Computed values

According to transition-state theory on RPBE with r²SCAN+rVV10's prefactor, one adsorbed Cu atom at a B-type step (triangular microfacet) of Cu(111) with an alternating Cu–Al step edge (remark: the same calculation in r2SCAN+rVV10 missed its lab check on barriers; the added element's arrangement is assumed) has a rate constant k(25 °C) per path for descent of the step by hopping of 9.9e+06 s⁻¹, a rate constant k(100 °C) per path for descent of the step by hopping of 1.2e+08 s⁻¹, a rate constant k(250 °C) per path for descent of the step by hopping of 2e+09 s⁻¹ and a rate constant k(400 °C) per path for descent of the step by hopping of 9.5e+09 s⁻¹.
According to transition-state theory on RPBE with PBEsol's prefactor, a single Ir adatom at a close-packed step of Rh(100) (remark: the same calculation in r2SCAN+rVV10 missed its lab check on barriers) has a rate constant k(25 °C) per path for descent of the step by hopping of 3e-11 s⁻¹, a rate constant k(100 °C) per path for descent of the step by hopping of 1.2e-06 s⁻¹, a rate constant k(250 °C) per path for descent of the step by hopping of 0.21 s⁻¹ and a rate constant k(400 °C) per path for descent of the step by hopping of 170 s⁻¹.